cubic F6 Hf1 Yb1 [Fm$\bar{3}$m, no. 225] by r2SCAN -> calculated band gap E$_{g}$ 0.18 eV
tetragonal Ca1 Mg1 P4 Sn2 [I$\bar{4}$, no. 82] by r2SCANh -> calculated band gap E$_{g}$ 2.10 eV